Calculated properties

amorphous In-Ga-Zn oxide (In:Ga:Zn = 4:1:1), O atom (bonded to 3 In at 2.05 to 2.08 Å), defect-free, quenched sample 1
functional: LAK on r2SCAN geometries
remark: such values missed their lab check; a learned potential made the glass
¹⁷O quadrupole coupling C_Q (eQV_zz/h): 6.04 MHz